Calculated properties

hexagonal Mg₂Ni, -1% [0001] uniaxial strain by PET-OMat-S (machine-learned potential) => energy difference ΔE with respect to the unstrained lattice 0.604 meV per atom, tension-positive uniaxial stress -1.112 GPa
Nb₂ZrMoO₈ [Pmm2], +3% axial strain along [010] at fixed cross-section by PBEsol (remark: doubtful) => energy difference ΔE with respect to the unstrained lattice 10.49 meV per atom
Hf₂N₂O [Cm], +4.5% shear, axes [010] and [100] by PET-OMAD-S (machine-learned potential) => energy difference ΔE with respect to the unstrained lattice 10.25 meV per atom, shear stress σs 6.344 GPa
Ge₃Si₂ [R3m], (0001) plane strained biaxially by -2.4% by PET-OMAD-S (machine-learned potential) => energy difference ΔE with respect to the unstrained lattice 13.31 meV per atom, ⟨σ∥⟩ (tension positive) -4.273 GPa
CuCl [I41/amd], +0.8% uniaxial strain along [100] by PBE => energy difference ΔE with respect to the unstrained lattice 0.066 meV per atom, tension-positive uniaxial stress 0.114 GPa
ZnCd3O4 [P-43m], +0.5% biaxial strain in the (111) plane by LDA => energy difference ΔE with respect to the unstrained lattice 0.346 meV per atom, ⟨σ∥⟩ (tension positive) 0.762 GPa
In₃Al₅Sb₈ [Cm], (010) plane strained biaxially by +1% by PBEsol => energy difference ΔE with respect to the unstrained lattice 1.873 meV per atom, ⟨σ∥⟩ (tension positive) 0.958 GPa
Cd₂SSe [P4̄m2], (001) plane strained biaxially by +3% by PET-OMat-S (machine-learned potential) => energy difference ΔE with respect to the unstrained lattice 6.740 meV per atom, ⟨σ∥⟩ (tension positive) 1.297 GPa
Al₈P₄Sb₃As [R3m], (0001) plane strained biaxially by -3% by PBEsol => energy difference ΔE with respect to the unstrained lattice 20.93 meV per atom, ⟨σ∥⟩ (tension positive) -4.815 GPa
Pb₃ZrTi₂O₉ [Pmm2], (100) plane strained biaxially by +3% by PET-OMat-S+D3(BJ) (machine-learned potential) => energy difference ΔE with respect to the unstrained lattice 10.98 meV per atom, ⟨σ∥⟩ (tension positive) 3.977 GPa
Al2PAs [R3m], -2.4% biaxial strain in the (0001) plane by PET-OMat-S (machine-learned potential) => energy difference ΔE with respect to the unstrained lattice 13.71 meV per atom, ⟨σ∥⟩ (tension positive) -4.289 GPa
Cu₂HgSiSe₄ [I4̄], (001) plane strained biaxially by -1.6% by PBE => energy difference ΔE with respect to the unstrained lattice 2.578 meV per atom